Formula	Space group	Case	Functional	Remark	Result
Co2GaGe2	P-3m1	neutral Ga interstitial, 30-atom cell, from the pure elements	HSE06 hybrid DFT	doubtful: it includes the strain energy of another functional's geometry	formation enthalpy 2.46 eV
Ta3Nb3S8	Pm	-	DFT (PBEsol)	-	density of states within about 0.4 eV of the Fermi energy 0.385 states/eV per atom; mixing energy relative to Nb3S4 and Ta3S4 in the P63/m structure -4.304 meV/atom
BaAuSbTe3	P21/m	(010) surface, 8.9 Å film	HSE06 hybrid DFT	-	theoretical lowest direct band-gap energy E_dir 1.309 eV
Al4P2BiAs	I-4	-	r2SCAN meta-GGA	-	polycrystalline transverse sound velocity 3.266 km s⁻¹; ΘD (elastic) 377.2 K
Sr2Ca2Mg(110)	I4/mmm, no. 139	5.9-Å-thick slab	DFT (PBEsol)	-	workfunction 2.66 eV
Si7C4Ge3	P1, no. 1	point defect B_C (site 1 of 4), 1/8 substitution	DFT (PBEsol)	-	energy of substitution -0.41 eV
Ba2Zr3O8	C2/m	(110) surface, 11.5 Å film	DFT (PBEsol)	-	EA 1.43 eV
Pd6NiAu2Sn6	P3m1, no. 156	point defect Ga_Sn (site 4 of 6), 1/18 substitution	PBEsol+DMFT	-	largest screened d-shell local moment in the paramagnetic phase 0.110 μ_B; maximum instantaneous local moment of a d shell 0.987 μ_B
MnFe2Ni3	Amm2	-	HISS	-	magnetic moment 1.96 μB/atom
Zr2MoRh	Fm-3m, no. 225	neutral point defect Zr_Rh, 32-atom cell, μi = μi(pure element)	LAK	doubtful: it includes the strain energy of another functional's geometry	formation enthalpy 2.54 eV
MnCu3Al6	P3m1, no. 156	-	rev-vdW-DF2	-	density of states within about 0.4 eV of the Fermi energy 0.367 states/eV per atom; spin polarization near the Fermi level -34.78 %; maximum atom-resolved spin moment 1.464 μ_B
Pb3SSeTe	C2/m, no. 12	point defect F_S, 1/6 substitution	r2SCAN meta-GGA	doubtful	energy of substitution -1.61 eV